Computed values

| Formula | Symmetry | Case | Method | Remark | ΔE_sub [eV] |
|---|---|---|---|---|---|
| WMoS₃Te | No. 156 | P at the S position (P(S)) (site 1 of 3), sublattice concentration 1/12 | rev-vdW-DF2 | - | 1.53 |
| WMoSe3Te | P3m1 | Ta substituting for W, 1 in 4 | optB88-vdW | doubtful: it includes the strain energy of another functional's geometry | -0.74 |
| YSc2InN4 | I4/mmm | Sn substituting for Sc, 1 in 8 | DFT-PBE | - | 5.09 |
| MgCo3O4 | P2/m | Ni substituting for Co (site 1 of 2), 1 in 12 | DFT-PBEsol | - | 0.05 |